- (111)-oriented TiN with O on every N site of the next growth layer and H attached to one of every three such O atoms, O atom (bonded to 3 Ti of the surface) of reacted OH (split into O (on Ti) and H2O (with OH from the slab, with no bond to the surface)), adsorbate coverage of 1.08 per nm²: PBEsol ΔSCF on r²SCAN+rVV10 geometries (remark: its lab check passed, but had no case like this; an idealized termination; other products may be lower) O 1s core-level binding energy (CLBE, Fermi-level reference, aligned to one measured peak) 530.16 eV
- hydrogen-passivated (2×1) reconstruction of the silicon (001) surface, outside the reaction site, reaction Si2H6(g) → Si2H5* + H* (dissociative adsorption; Si2H5 goes to the Ge atom and H to the Si atom) at the two atoms of one dimer (bare Si and bare Ge), cell cross-section 2.36 nm² parallel to the surface: r²SCAN+rVV10 (remark: this method missed its lab check on barriers) activation barrier relative to the adsorbed state 0.22 eV, ETS relative to separated reactants -0.28 eV, backward reaction barrier 2.00 eV, overall energy barrier (largest rise from any state to a later one) 0.22 eV
- atomic F adsorbed on GaAs(100)-(2×2), ending in As-S pairs, 0.78 adsorbates per nm²: r²SCAN+rVV10 (remark: a bond of the surface opens) slab deformation energy 1.31 eV, adsorbate-slab interaction energy, excluding deformation energies -4.56 eV, nonlocal dispersion contribution to the adsorption energy -0.05 eV, adsorption ΔZPE 0.05 eV, maximum harmonic frequency of the adsorbate 555 cm-1
- EtCOOH adsorbed on bare Co(0001), adsorbed without dissociation, 1.19/nm²: vdW-DF2 shortest adsorbate–surface O–Co distance 2.14 Å
- unmodified platinum (111), ordered monolayer of the thiol C4H10S (R-SH → RS* + ½ H2, R = butyl): BEEF-vdW on rev-vdW-DF2 geometries (remark: this kind of calculation missed its lab check) most stable coverage by energy per molecule (among 3.75, 4.28 and 5) 3.75 molecules/nm²
- bare Ru(0001) slab, reaction [C6H17N2Si]* + Ru(dmpd)2 → dmpd* + [C6H17N2Si]Ru(dmpd)* (Ru(dmpd)2 = bis(2,4-dimethylpentadienyl)ruthenium) at a full inhibitor layer of bis(dimethylamino)dimethylsilane (bound by SiMe2(NMe2)2 → SiC6H17N2* + ½ H2; 1.9 per nm²), A = 1.57 nm², P = 10 Pa: transition-state theory on r²SCAN+rVV10 (remark: not checked against measurements; from a constrained structure, not a true saddle; the final products' energy is unknown; with estimated vibrations) common logarithm of the net per-site reaction rate in s⁻¹ at 150 °C, competition from other reactions ignored -34.9, common logarithm of the net per-site reaction rate in s⁻¹ at 250 °C, competition from other reactions ignored -28.8, common logarithm of the net per-site reaction rate in s⁻¹ at 350 °C, competition from other reactions ignored -24.6
- titanium aluminum nitride (TiAlN2) (space group I41/amd, no. 141), point defect Au_{Al}, atomically ordered alloy: RPBE on r²SCAN geometries (remark: not checked against measurements) solution energy of Au relative to bulk Au and bulk Al 6.58 eV
- gaseous RuOCl⁺, singlet, cation of: chlorooxoruthenium: ωB97M-V//ωB97X-D3(BJ) triplet energy relative to the singlet (without ZPE) 0.55 eV, singlet–quintet electronic energy gap (E_quintet − E_singlet) 0.69 eV
- adlayer of MoCp on Si-terminated Mo3Si(110), 2.03 nm² of surface per periodic cell: RPBE//rev-vdW-DF2 (remark: not checked against measurements) mean formation energy per adsorbate at 0.5 per nm², against Mo(s), CH4(g) and H2(g) 5.48 eV, mean formation energy per adsorbate at 1.0 per nm², against Mo(s), CH4(g) and H2(g) 5.54 eV, mean formation energy per adsorbate at 1.5 per nm², against Mo(s), CH4(g) and H2(g) 5.59 eV, mean formation energy per adsorbate at 2.0 per nm², against Mo(s), CH4(g) and H2(g) 5.60 eV, mean formation energy per adsorbate at 3.0 per nm², against Mo(s), CH4(g) and H2(g) 6.07 eV, mean formation energy per adsorbate at 3.4 per nm², against Mo(s), CH4(g) and H2(g) 6.33 eV
- thermal Ir ALD on Ir(111) with (EtCp)Ir(CHD) as the precursor, HI as the first co-reactant and H2 as the second, doses: 10 Pa for 2 s then 100 Pa for 10 s then 100 Pa for 10 s, with 5 s purges, chd: 1,3-cyclohexadiene: a mean-field microkinetic model on rev-vdW-DF2 (worse than guessing on published processes) (remark: this model missed its lab check; the model has no sink for the precursor's carbon, so any that stays limits growth; no growth of Ir, with solid C favoured; that may be false, as this functional puts deposition too far uphill; not yet steady) net Ir GPC at 300 °C 0.089 atoms/nm²
- unsaturated bond on a Ge atom bonded to three other Ge atoms, close to the interface of SiO2 on Ge(001), 1.1 Å into the Ge from interface 2, total charge 0, reaction: Ge• + H2 → Ge-H + H: LC-ωPBE (remark: one path at one site in one model; not checked against measurements) ΔEIS vs. DB⁰ + H2(g) -0.01 eV, energy at the top of the minimum-energy path relative to the unreacted neutral dangling bond and isolated H2 1.27 eV, ΔEFS vs. DB⁰ + H2(g) 1.18 eV, reaction energy referenced to isolated reactants, with the products fully separated 1.18 eV
- the aqueous cleavage of the Si-N bond of Si(NHSiH3)(NH2)2-NHSiH3 (a cluster model of silicon nitride) by water, 3 further explicit waters, in pure water, associative path: ωB97M-V/C-PCM//B3LYP-D4 (remark: this method missed its lab check; the change with temperature is unreliable; ωB97M-V's Si-N barriers are far below those from measured etch rates) log10(k_Eyring/s⁻¹) per bond at 80 °C in pure water -1.0, log10(k_Eyring/s⁻¹) per bond at 160 °C in pure water -0.1
- ZrO2/SiO2 bilayer on (001) silicon, O atom (bonded to 1 Si at 1.64 Å and 1 Zr at 1.96 Å with an angle of 128°; 2.0 Å into the amorphous SiO2 from the SiO2/ZrO2 interface nearest the channel's upper face) in a stack: r²SCAN ΔSCF on HSE06 geometries (remark: atoms' shifts narrowly missed their lab check; one small model of the interface; a final state kept from drawing electrons into an empty level) O 1s binding energy shift with respect to the average peak position within the amorphous SiO2 on the upper surface of the channel -0.84 eV
- monoclinic HfO2 (space group P21/c), C on O's site next to N on O's site, charge +3, at a 3-fold site of O, C1 symmetry, local vibrational mode: the only one, mainly a stretch of N-C: HSE06 at r²SCAN's lattice (remark: its lab check passed, but had no case like this) mode frequency (harmonic) 2142 cm-1
- amorphous InGaZnO4 of low density (5.24 g/cm³), 96 O atoms, defect-free, quenched sample 1: DFT-r2SCAN (remark: not checked against measurements; a learned potential made the glass) mean O 1s core-level binding-energy shift in the initial-state approximation for the 3 sites coordinated by 1 In and 3 Zn, referenced to the mean of all O sites 0.27 eV
- the gas-phase dissociative ionization e⁻ + AlMe2(NH2) → AlMe(NH2)⁺ + CH3 + 2 e⁻: CCSD(T)//ωB97X-D3(BJ) (remark: not checked against measurements) 0 K thermochemical limit for the reaction 9.99 eV
- gas-phase electron-impact dissociative ionization e + ZrH2F2 → ZrH2F⁺ + F + 2e: r²SCAN-D4//ωB97X-D3(BJ) (remark: not checked against measurements) 0 K thermochemical limit for the reaction 14.45 eV
- non-crystalline In2O3, O atom (bonded to 4 In at 2.11 to 2.37 Å) (the lower in coupling of 2 such), non-defective cell, melt-quench realization 1: DFT-r2SCAN (remark: such values missed their lab check; a learned potential made the glass) C_Q(¹⁷O) -2.98 MHz, EFG asymmetry parameter η 0.79
- B4C (space group Cm, no. 8), point defect Co_{i}: DFT-HSE06 (remark: a lower state may be missing; this method missed its lab check on levels) zero-phonon energy for electron capture at a centre of charge +1 2.09 eV, dFC (electron capture, initial charge state +1) 0.40 eV, mean phonon energy Eph for capture of an electron by the +1 charge state 69 meV, lower-bound Huang-Rhys factor for capture of an electron by the defect with charge +1 5.7, classical barrier for electron capture by multiphonon emission at a center of charge +1 1.81 eV, PL peak position for radiative electron capture by the +1 charge state 1.70 eV
- N in place of O at the 180° domain wall on (010) in polar orthorhombic (Pca21) HfO2, with the tetragonal pattern kept and the polar layers in register, charge -1, defect at (0.25, 0.75, 0.25) of the non-polar parent's cell, 3-fold O site, one defect per 106 Å² of wall: r²SCAN+rVV10 shortest bond length of N at its most favourable position at the domain wall 2.03 Å, Bader charge of N at its most stable site at the domain wall -1.76 e, shortest bond length of N in the energetically favored domain 1.99 Å, Bader charge on N in the energetically favored domain -1.70 e
- C_Rh in RhSi(011) (structure type MnP, Si termination, depth 0.8 Å), lattice constants ordered b < a < c, carbon displaced from the site upon relaxation: RPBE on rescaled rev-vdW-DF2 geometries (remark: the same calculation in rev-vdW-DF2 missed its lab check on pure metals) substitutional incorporation energy (C supplied by gaseous CH4 minus 2 H2, displaced Rh going to crystalline Rh) 5.22 eV
- step from cyclo[CCCH2CH2CHCHCH2CH]* and O* (initial state) to cyclo[CCCH2CH2CCHCH2CH]* and OH* (final state) on the Rh(211) facet: rev-vdW-DF2 TS C···H distance (bond cleavage) 1.37 Å, H-O separation at the saddle point for the nascent bond 1.22 Å, absolute value of the transition-state imaginary frequency, frozen slab 1367 cm-1, Q_ads^TS (Bader, net) -0.91 e, ZPE correction to the forward barrier -0.20 eV
- TS2 for Si–N bond cleavage in Si(OH)3–N(SiH3)2 (silicon nitride cluster model) by H2F3⁻ in water, 3 further explicit waters, etchant at 1 mol/L, associative path; at this point: H transfer: ωB97M-V/SMD//B3LYP-D4 bond order (Wiberg) of the Si–N linkage to the departing fragment 0.58, IAO-derived charge of the silicon center 1.86 e, IAO-derived partial atomic charge on the N being displaced -1.23 e
- Sn_Ni in FM Ni(111) (site depth 2.0 Å): BEEF-vdW on rescaled rev-vdW-DF2 geometries (remark: the same calculation in rev-vdW-DF2 missed its lab check on pure metals) substitution energy (Sn taken from solid α-Sn, Ni returned to ferromagnetic solid Ni) -0.03 eV, seg. energy (ref. like site at depth 4.0 Å, negative favors this site) -0.03 eV
- the gas-phase dissociative electron attachment e⁻ + Ta(NtBu)(NMe2) → Ta(NtBu)⁻ + NMe2: B2GP-PLYP-D3(BJ)//ωB97X-D3(BJ) (remark: not checked against measurements; spin-contaminated) 0 K thermochemical limit for the reaction 3.63 eV
- Si(110), with one H on each top Si atom, etch step (*Si)(*SiH)2SiH + F2(g) → (*SiH)2SiHF + *SiF (F2 breaking the Si-Si back bond), 1.25 nm² cell: rev-vdW-DF2//r²SCAN+rVV10 (remark: not checked against measurements) product energy relative to the separated reactants -6.85 eV
- InAs (F-43m) with B on 6.25% of the In sites (1.1×10²¹ cm⁻³), periodic array of neutral dopants, at the undoped r2SCAN+rVV10 lattice, no spin-orbit coupling: LAK on r²SCAN geometries (remark: not checked against measurements) ratio of free-carrier concentration in the host bands to dopant concentration 0.00
- N(CH3)2 adlayer on Mo/Si-terminated t-MoSi2(110), 1.25 nm² of surface per periodic cell: RPBE//rev-vdW-DF2 (remark: not checked against measurements; a forced packing, past saturation) E_f/adsorbate (mean) at 6.4 per nm², gas references CH4, NH3 and H2 3.59 eV
- isolated He⁰–Sr⁰ atom pair, lowest state found, referenced to the free atoms: scalar-relativistic MP2 (remark: not checked against measurements) interaction potential at an internuclear distance of 2.2 Å 0.679 eV, interaction potential at an internuclear distance of 2.4 Å 0.483 eV, interaction potential at an internuclear distance of 2.6 Å 0.356 eV, interaction potential at an internuclear distance of 2.8 Å 0.262 eV, interaction potential at an internuclear distance of 3 Å 0.190 eV, interaction potential at an internuclear distance of 3.25 Å 0.123 eV
- Si dangling bond bonded to three C atoms near the interface between nitrided SiO2 and the polar faces of 4H-SiC, 0.7 Å into the 4H-SiC from interface 1, the Si face, (0001), of 4H-SiC against nitrided SiO2, total charge 0, reaction: Si-H + H′2 → Si-H′ + HH′: DFT-HSE06 (remark: one path at one site in one model; this method missed its lab check) energy of the reaction's starting structure, taking the isolated uncharged passivated site plus H2 in vacuum as zero 0.38 eV, transition state (TS) energy with the non-interacting neutral passivated defect and H2 gas molecule as the reference 2.79 eV, E_final − [E(isolated neutral passivated site) + E(H2, gas)] 0.38 eV
- the CsCl-type RuAl(110) / 3.2 N atoms per nm² / CsCl-type RuAl(110) junction, listed from the bottom up, close-packed rows parallel: DFT-r2SCAN (remark: an idealized interface; a lower structure may exist) Bader net charge per nm² of interface, N -5.6 e/nm²
- pristine α-Al2O3(0001), surface Al atom (bonded to 3 O, and to F of the adsorbate; 0.3 Å above the adsorbate-free surface's top heavy atom) beside intact adsorbed SiF4, adsorbate coverage of 0.73 per nm²: r²SCAN on r²SCAN+rVV10 geometries (remark: partly dissociated, with a bond stretched by over 18%; a bond of the surface opens) Bader atomic charge q(Al) in the electronic ground state 2.49 e, Bader charge on core-ionised Al, counting the hole's positive charge 2.98 e